Computed values

Crystal & Space group & System & Functional & Remark & Result \\
\hline
SiO2 on Si(001) under 1.5% biaxial compression & - & Si dangling bond (backed by three Si, a model of the Pb1 centre) near the interface, 1.0 Å into the Si from interface 1, Fermi level at the VBM of Si, against H2 molecules & HSE06 & one site in one model; not checked against measurements & formation energy starting from the H-saturated site, charge state q = +1 0.97 eV; formation energy starting from the H-saturated site, charge state q = 0 1.00 eV; formation energy starting from the H-saturated site, charge state q = -1 1.95 eV \\
ML BN/ML Ga$_{2}$Se$_{3}$ vdW heterostructure (Ga$_{2}$Se$_{3}$ in the polar α-In$_{2}$Se$_{3}$ phase) & - & √7×√7 on √3×√3 cells, rotated by 11°, the polar layer strained to fit, the polar layer's dipole away from BN, which lies on its sixfold side & HSE06 on r2SCAN+rVV10 geometries & not checked against measurements & valence band maximum relative to the vacuum above (at 0.50 of the way from Γ to K in the supercell's folded zone) -6.545 eV; layer-projected weight of the valence band maximum (VBM) on layer 1 from the bottom 100 %; layer-projected weight of the valence band maximum (VBM) on layer 2 from the bottom 0.00 %; conduction band minimum at the supercell Γ point relative to the vacuum level above -4.745 eV; layer-projected weight of the conduction band minimum (CBM) on layer 1 from the bottom 100 %; layer-projected weight of the conduction band minimum (CBM) on layer 2 from the bottom 0.00 % \\
hydroxylated monoclinic HfO$_{2}$($\bar{1}$11) surface (2.3 terminal OH/nm², 2.3 bridging OH/nm²) & - & Br atom (bonded to Hf of the surface; accepting 2 H bonds from O) of reacted HBr (split into Br (on Hf) and H (on O)), coverage 0.76 × 10¹⁴ cm⁻² & r2SCAN on r2SCAN+rVV10 geometries & other products may be lower & Q$_{Bader}$ of Br (ground state) -0.69 e; Bader atomic charge q(Br) in the core-hole final state, hole charge counted 0.06 e; number of electrons gained by the adsorbate on core-hole formation from Bader analysis, which overestimates the charge transfer 0.25 \\
surface reaction CH$_{2}$N(ads) → HCN(ads) + H(ads) on C49-TiSi$_{2}$(021) with Si termination (lattice parameters a < c < b) & - & - & rev-vdW-DF2 & not checked against measurements & surface reaction energy ΔE, each adsorbate in its own cell 0.21 eV \\
HfO$_{2}$ in the polar orthorhombic Pca2_1 structure with Ta replacing 12.5% of the cations and 3.12% of the cation sites left empty for charge compensation & - & unstressed, one Hf$_{27}$Ta$_{4}$O$_{64}$ special quasi-random structure, single-domain, long axis labelled 1, positive 3 along the polarization relative to the fluorite parent phase & r2SCAN & not checked against measurements & piezoelectric strain constant d$_{33}$ -1.5 pm/V; piezoelectric strain constant d$_{31}$ -5.4 pm/V; piezoelectric strain constant d$_{32}$ -2.6 pm/V; piezoelectric strain constant d$_{15}$ -3.4 pm/V; piezoelectric strain constant d$_{24}$ 5.2 pm/V; d33,f piezo coefficient of a clamped thin film (c-axis direction) -3.64 pm/V \\
[Ni(NH$_{3}$)$_{4}$(H$_{2}$O)$_{2}$]^2+ + NH$_{3}$ <=> [Ni(NH$_{3}$)$_{5}$(H$_{2}$O)]^2+ + H$_{2}$O (aqueous) & - & - & PBE0-D3(BJ)/SMD//B3LYP-D4 with 12 explicit outer waters & the same calculation in ωB97M-V/SMD missed its lab check; the method's mean absolute error on like measurements is 2.2 log units & base-10 logarithm of the binding constant K at 25 °C 4.4 \\
hexagonal GaN & P6$_{3}$mc & WZ, (11$\bar{2}$2)[11$\bar{2}$$\bar{3}$] shear loading, other σ$_{ij}$ = 0 & r2SCAN & - & small-strain shear modulus 128 GPa \\
elementary step *Al(CH$_{3}$)$_{3}$ + *WF$_{6}$ → *Al(CH$_{3}$)$_{3}$F + *WF$_{5}$ on the W(110) surface & - & - & harmonic transition-state theory on rev-vdW-DF2 & this method missed its lab check on barriers; an adsorbed state has a lower form, perhaps behind a barrier; no saddle, as the path falls straight to the products; further bonds break past the saddle & 200 °C forward rate constant per site at unit coverages, log10(k/s⁻¹) 13.0; 300 °C forward rate constant per site at unit coverages, log10(k/s⁻¹) 13.1; 400 °C forward rate constant per site at unit coverages, log10(k/s⁻¹) 13.1 \\
the reaction Rh(acac)(CO)2* → Rh(CO)2* + acac* on Rh(111) precovered with 5.1 H per nm² & - & 1.57 nm² cell, acac: acetylacetonate & rev-vdW-DF2 & this method missed its lab check on clean surfaces' barriers; DFT didn't follow the whole path & activation barrier relative to the adsorbed reactant 1.04 eV; transition-state energy referenced to the vapour-phase reactant -2.13 eV; E$_{TS}$(covered) − E$_{TS}$(clean), both relative to the gas phase 0.19 eV \\
surface reaction Ta(NH$_{3}$)Cl$_{4}$(a) → Ta(NH$_{3}$)Cl$_{3}$(a) + Cl(a) on the N termination of ε-TaN(10$\bar{1}$1) & - & - & r2SCAN+rVV10//rev-vdW-DF2 & this method puts whole depositions too far uphill & surface reaction energy ΔE, each adsorbate in its own cell -1.18 eV \\
fcc Pb & - & - & PBEsol + Boltzmann transport with electron-phonon scattering & - & resistivity due to electron-phonon scattering at 295 K 11.0 μΩ-cm; phonon-limited electron mean free path at 295 K, calculated as ρλ divided by the phonon-limited resistivity 7.22 nm \\
rearranged OH-bearing amorphous Ta$_{2}$O$_{5}$ surface at an adsorbed HF coverage of 1.6 nm⁻² & - & removal of one surface atom as H2O(g), 1.27 nm² slab cell & RPBE//r2SCAN+rVV10 & not checked against measurements; an upper bound; one patch of a glass that a learned potential made & energy required for removal at the least strongly held site found, any ligands being taken from the surface 0.52 eV \\
cubic GaAs & F$\bar{4}$3m & Mn_Ga at the ESF on the (111) plane, charge state -1, relative to its bulk site on the lower-energy side of the polar fault & PBEsol on rescaled r2SCAN geometries (VASP) & not checked against measurements; uncertain by about 0.005 eV from the potential step across the fault & relative energy of the site in a cubic-stacked layer 1.2 Å from the fault centre towards the anion-terminated face 0.007 eV; E$_{site}$ at d = 2.0 Å from the fault center (cation-face side, hexagonal layer) -0.010 eV; relative energy of the site in a hexagonally stacked layer 4.5 Å from the fault centre towards the anion-terminated face -0.015 eV \\
an isolated pair of neutral C and Rh atoms & - & lowest electronic state found, relative to the separate atoms & scalar-relativistic Hartree-Fock & not checked against measurements & interaction energy at a separation of 0.45 Å 754.1 eV; interaction energy at a separation of 0.5 Å 560.7 eV; interaction energy at a separation of 0.6 Å 320.7 eV; interaction energy at a separation of 0.7 Å 179.2 eV; interaction energy at a separation of 0.8 Å 97.63 eV; interaction energy at a separation of 0.9 Å 52.59 eV \\
silanol-terminated SiO$_{2}$ (α-cristobalite, (101) face) with 4.9 single ≡Si–OH sites per nm² & - & Mo atom (in C8H20MoN3; bonded to 3 N, and to O of the surface) of the adsorbed product of the step O-Mo(NtBu)2(NMe2)* + NH3 → O-Mo(NtBu)2(NH2)* + HNMe2 (earlier: Mo(NtBu)2(NMe2)2 binds at O-H and loses NMe2 as HNMe2), coverage 0.61 × 10¹⁴ cm⁻² & r2SCAN ΔSCF on r2SCAN+rVV10 geometries & not checked against measurements; the product may have lower forms; less sure for a transition metal in a compound & core-level Mo 3d5/2 binding-energy shift (relative to Mo bonded to 4 N in gaseous Mo(NtBu)2(NMe2)2) 1.35 eV; initial-state part of the Mo 3d5/2 shift (relative to Mo bonded to 4 N in gaseous Mo(NtBu)2(NMe2)2) 1.68 eV; final-state (screening) part of the Mo 3d5/2 shift (relative to Mo bonded to 4 N in gaseous Mo(NtBu)2(NMe2)2) -0.33 eV \\
Ge(100)(2×1)-Cl, one Cl atop each dimer atom & - & etch step (*Ge)2(*GeCl)GeCl + HCl(g) → (*Ge)2GeCl2 + *GeHCl (HCl breaking the Ge-Ge dimer bond), 1.28 nm² slab cell & rev-vdW-DF2//r2SCAN+rVV10 & r2SCAN+rVV10 missed its lab check on barriers & activation barrier relative to the adsorbed state 1.37 eV; energy of the transition state relative to the isolated reactants 1.23 eV; E$_{a}$,rev 1.01 eV; maximum energy climb along the reaction path, from any state to a later one 1.37 eV \\
hexagonal La$_{2}$O$_{3}$ & P$\bar{3}$m1 & N$_{\mathrm{O}}$-V$_{\mathrm{La}}$ pair, lowest-energy configuration for each charge state & HSE06 & not checked against measurements & relaxation volume at charge +2, Fermi level at the top of the valence band 9.2 Å³; trace of the relaxation volume tensor for q = +2, E$_{F}$ at the CBM 10.9 Å³; rate of change of the formation energy with equibiaxial tensile strain in (001), charge +2, Fermi level at the top of the valence band 39 meV/%; lowest slope of formation energy vs. tensile strain among defect orientations, uniaxial stress along [100], charge +2, Fermi level at the valence band maximum 5 meV/%; maximum strain derivative of the defect formation energy over orientations, uniaxial tension along [100], charge state +2, Fermi level at the VBM 9 meV/% \\
Si$_{0.5}$Ge$_{0.5}$(100)(2×1) with one Cl per dimer atom, after Cl-to-F exchange of 0.8 Cl/nm² & - & 1.23 nm² slab cell & r2SCAN+rVV10 & one random arrangement of the alloy & number of back bonds broken in the simulation cell 0.0 \\
Si-I & - & Al$_{\mathrm{Si}}$-O$_{\mathrm{i}}$ pair, charge 0, spin 1/2, about Cs symmetry, nucleus: Si with 4 Si at 2.36 to 2.37 Å, 3.66 Å from the atom with the most spin, mean of 2 alike & HSE06 & this charge is never the stable one; probably depends on the cell's size; sensitive to the k-mesh & ∫(ρ↑ − ρ↓) dV over the atom's Voronoi cell 0.025 electrons; s-orbital spin population in the atom's PAW sphere 0.001 electrons; p-projected spin magnetization within the atom's PAW sphere 0.011 electrons; d contribution to the site's PAW-sphere spin magnetisation 0.001 electrons \\
gaseous W(C6H6)(CO)3⁺ & - & cation of: (benzene)tricarbonyltungsten & ωB97M-V//ωB97X-D3(BJ) & - & lowest-energy spin multiplicity 2 \\
freestanding anatase-phase (I41/amd) TiO$_{2}$ nanosheet with (100) faces and 12 cation layers & - & clean surface & r2SCAN+rVV10 & not checked against measurements & surface stress σ$_{s}$ parallel to the 3.77 Å side of the cell (+ tensile, − compressive) 2.57 N/m; surface stress ⊥ 3.77 Å cell edge (+ tensile, − compressive) 1.26 N/m; absolute in-plane shear surface stress parallel to the 3.77 Å cell edge 0.00 N/m \\
gas-phase reaction Al(CH3CH(CH2)CH3)2Cp → Al(CH3CH(CH2)CH3)(CH3)Cp + CH3CHCH2 & - & - & RPBE//PBE0-D3(BJ) & not checked against measurements & ΔH$_{rxn}$ at 298 K 34.3 kJ mol⁻¹ \\
gaseous AlBr3(C2H4)⁻ & - & doublet, anion of: tribromo(ethylene)aluminium & ωB97X-D3(BJ) & - & charge on the Al atom from Hirshfeld population analysis (HPA) 0.31 e; partial charge per Br atom (Hirshfeld) -0.33 e; q$_{Hirshfeld}$(C2H4) -0.35 e; Hirshfeld atomic spin population of aluminum 0.07; Hirshfeld spin population on each Br atom 0.02; Hirshfeld spin population on the ethylene ligand 0.90 \\
the gas-phase ligand exchange BBr3 + Al(CH3)3 → BBr2CH3 + Al(CH3)2Br & - & - & ωB97X-D3(BJ) & - & r_B–C (new bond in product 1) 1.55 angstrom; MBO of the newly formed B–C bond in product 1 1.23; B Hirshfeld charge (first product) 0.14 e; Al-Br bond length in the second product (bond formed by the reaction) 2.27 angstrom; Mayer bond order of the second product's new aluminum–bromine bond 1.12; Hirshfeld atomic charge of Al in the second reaction product 0.55 e \\
Cr(CO)$_{6}$ on bare CoSi$_{2}$(111) terminated by a Si-Co-Si trilayer & - & intact molecule, surface coverage 0.91 nm^-2 & vdW-DF2 & not checked against measurements & adsorption energy (negative if bound) -0.37 eV \\
La-doped monoclinic ZrO$_{2}$ (P21/c) with La on 6.25% of cation sites and charge-compensating vacancies on 1.56% of O sites & - & σ = 0, single SQS configuration, Zr$_{30}$La$_{2}$O$_{63}$ & LDA & not checked against measurements & smallest pseudocubic lattice constant 5.106 angstrom; pseudocubic lattice parameter b$_{pc}$, with a$_{pc}$ ≤ b$_{pc}$ ≤ c$_{pc}$ 5.220 angstrom; max(a$_{pc}$, b$_{pc}$, c$_{pc}$) 5.246 angstrom \\
aqueous cleavage of the Si-N bond of Si(NH2)-NH at a corner of the cage Si4(NH)6, whose other corners bear H (a cluster model of silicon nitride) by acid hydrolysis with H3O⁺ & - & plus 3 explicit H2O, etchant conc. 1 M, proceeding associatively & LC-ωPBE-D3(BJ)/SMD//B3LYP-D4 & this method missed its lab check; ωB97M-V's Si-N barriers are far below those from measured etch rates & activation free energy at 25 °C (largest rise from the reactants or any earlier minimum) 19.3 kJ mol⁻¹; per-bond log10 TST rate (rate in s⁻¹) for 1 M etchant at T = 25 °C 9.4 \\
4H-SiC & - & point defect Y$_{\mathrm{Si}}$, 4H phase, q = -1, Si lattice site with 4 Si–C distances of 1.88–1.89 Å & r2SCAN & - & average Bader charge of 4 C atoms 2.2 Å from the defect center -2.67 e; Bader charge on a single C atom at 3.0 Å from the defect centre -2.71 e; average Bader charge of 9 Si atoms 3.1 Å from the defect center 2.75 e; Bader charge on a single Si atom at 3.2 Å from the defect centre 2.73 e \\
gas-phase reaction e + YF → Y⁺ + F + 2e & - & - & CCSD(T)//ωB97X-D3(BJ) & not checked against measurements; a ground state's spin is unsure & thermochemical reaction threshold ΔE(0 K) 13.11 eV \\
Ga substituting for Al at the 180° domain wall on (10$\bar{1}$0) in wurtzite AlN & - & zigzag inversion domain boundary (IDB*), charge state q = 0, one defect per 93 Å² of wall, planar wall motion & r2SCAN+rVV10 & not checked against measurements & activation energy for the domain wall to step through the defect (easier direction) 3.171 eV; domain-wall step barrier through the defect, harder direction 3.192 eV; overall activation energy for the domain wall to cross the defect, easier direction 3.241 eV; overall energy barrier for the domain wall to pass the defect, harder direction 3.242 eV; domain-wall propagation barrier in the absence of the defect, at equal wall area 3.109 eV \\
single gas-phase pair of neutral Li and Cl atoms & - & lowest-lying state found, measured from the free-atom dissociation limit & scalar-relativistic Hartree-Fock & not checked against measurements & interaction energy at a separation of 1.2 Å 8.007 eV; interaction energy at a separation of 1.3 Å 3.935 eV; interaction energy at a separation of 1.4 Å 1.113 eV; interaction energy at a separation of 1.5 Å -0.789 eV \\
AlN(10$\bar{1}$0) surface with every topmost Al capped by one NH$_{2}$ and every topmost N by one H & - & Al atom (in C4H10AlO; bonded to O and C, and to 2 N of the surface) of the adsorbed product of the step N-H* + AlMe2(OiPr) → N-AlMe(OiPr)* + CH4, coverage 1.08 × 10¹⁴ cm⁻² & HSE06 ΔSCF on r2SCAN+rVV10 geometries & not checked against measurements; the product may have lower forms & ΔBE(Al 2p3/2) vs. Al bonded to O and 2 C in AlMe2(OiPr) gas -1.90 eV \\